Within DFT (LDA), a neutral O interstitial (O_i) in As3Ca2La4N2 (I4/mmm) (supercell size: 33 atoms) is found to have a density of states N(E) averaged over approximately E_F ± 0.4 eV of 0.142 states/eV per atom.
Within r2SCAN+SOC, an As atom occupying a Si lattice site (As_Si) in B2 iron monosilicide (substituted fraction x = 1/16) is found to have a density of states N(E) averaged over approximately E_F ± 0.4 eV of 0.594 states/eV per atom.
Within GAM, Ni3Pd3Sn2 (Pmmm) is found to have a density of states N(E) averaged over approximately E_F ± 0.4 eV of 0.797 states/eV per atom.
A neutral vacancy on the W sublattice (V_W) (site 3 of 3) in MoNbW6 (P4/mmm) (supercell size: 32 atoms) was studied in DFT (r2SCAN), where its density of states N(E) averaged over approximately E_F ± 0.4 eV equals 0.481 states/eV per atom.
CaMnIn4Se8 (R3m) was studied in DFT-PBEsol (remark: doubtful), where its density of states N(E) averaged over approximately E_F ± 0.4 eV equals 0.174 states/eV per atom.
Within r2SCAN+rVV10, GeNi3RuSi3 (R3) is found to have a density of states N(E) averaged over approximately E_F ± 0.4 eV of 0.314 states/eV per atom.
Within hybrid DFT (HSE06), an In atom occupying a Si lattice site (In_Si) (site 3 of 3) in C8NbSi7 (P-4m2) (substituted fraction x = 1/14) is found to have a density of states N(E) averaged over approximately E_F ± 0.4 eV of 0.157 states/eV per atom.
Within DFT (r2SCAN), an In atom occupying a Ga lattice site (In_Ga) in CaGaRh2Si (I4mm) (substituted fraction x = 1/5) is found to have a density of states N(E) averaged over approximately E_F ± 0.4 eV of 0.381 states/eV per atom.
trititanium aluminide (Pm-3n) was studied in DFT (r2SCAN), where its density of states N(E) averaged over approximately E_F ± 0.4 eV equals 1.372 states/eV per atom.
Within DFT-PBEsol, a substitutional Ag impurity (Ag_Mg) in hcp magnesium (substituted fraction x = 1/36) is found to have a density of states N(E) averaged over approximately E_F ± 0.4 eV of 0.390 states/eV per atom.
A Hf atom occupying a Nb lattice site (Hf_Nb) in IrNb2Rh (P4/mmm) (substituted fraction x = 1/16) was studied in hybrid DFT (HSE06), where its density of states N(E) averaged over approximately E_F ± 0.4 eV equals 0.635 states/eV per atom.
A Pt atom occupying an Ir lattice site (Pt_Ir) in Ir3Ru3V2 (P-6m2) (substituted fraction x = 1/9) was studied in DFT-PBEsol, where its density of states N(E) averaged over approximately E_F ± 0.4 eV equals 1.018 states/eV per atom.